First-principles data

Compound  Symmetry  Theory  Calculated band gap [eV]
strontium gallium tantalate (Sr2GaTaO6)  Fm-3m  DD-r²SCANH with spin-orbit coupling  6.51